Simulation summary

formula & case & method & remark & O 1s binding energy relative to the average for oxygen in the defect-free film [eV] \\
\hline
a-InGaZnO4 (cooling rate 3 K/ps) & O atom (of a hydroxyl; neighbours Ga at 1.88 Å (which has 4 O), Zn at 2.09 Å (4 O), Zn at 2.39 Å (4 O); H at 0.974 Å; 0.97 Å from the defect) at interstitial H (charge +1; as a hydroxyl; nearest metals Zn at 2.6 Å, Ga at 2.6 Å, Zn at 2.7 Å, In at 2.8 Å and In at 3.2 Å) & LAK ΔSCF on r²SCAN geometries & a learned potential made the glass; includes a lasting rearrangement of the glass; without the cell's charged background, about 0.2 eV higher per unit of positive charge & 1.70 \\